We ran LAK on r2SCAN geometries on an In atom (bonded to 5 O; 3.75 Å from the defect) at an O vacancy (charge 0; the missing O was bonded to 2 Ga and 1 Zn; nearest metals Ga at 2.1 Å, Ga at 2.4 Å, Zn at 2.6 Å, In at 3.6 Å and In at 3.6 Å) in low-density non-crystalline InGaZnO4 (mass density 4.75 g/cm³) (remark: such values missed their lab check, which had only other elements; a learned potential made the glass) and found that its C_Q (e²qQ/h) of ¹¹⁵In is 275 MHz.